First-principles data

- amorphous SiO2 with 4.1 OH/nm², band of the Hf-O stretch of OH bonded to Hf (the higher in wavenumber of 2 such; one mode per cell) at the reacting site after the step O-H* + O-Hf(OH)3* → (O)2Hf(OH)2* + H2O (earlier: HfCl4 binds at O-H and loses Cl as HCl, then H2O replaces the grafted group's Cl with OH, releasing HCl (three times)), 1.5 nm² supercell: r2SCAN+rVV10 (remark: such values missed their lab check in r2SCAN+rVV10; one small patch, and a learned potential made the glass; the product may have lower forms) harmonic frequency 720 cm^-1, harmonic freq. (deuterated, H → D) 696 cm^-1
- V_As near the interface of coherently strained In0.5Ga0.5P on GaAs(001), 7.7 Å into the GaAs from interface 1, site bonded to 4 Ga: hybrid DFT (HSE06) (remark: one site in one model; a metastable level; this method missed its lab check; includes rebonding) defect level above the GaAs VBM for a change of charge from 0 to -1 with atoms frozen in the initial-state geometry 1.11 eV, E(q = -1, geometry of q = 0) − E(q = -1, relaxed geometry) 0.50 eV, defect level above the GaAs VBM for a change of charge from -1 to 0 with atoms frozen in the initial-state geometry 0.12 eV, E(q = 0, geometry of q = -1) − E(q = 0, relaxed geometry) 0.50 eV, configuration coordinate displacement ΔQ for the 0/-1 transition 11.7 amu^½ Å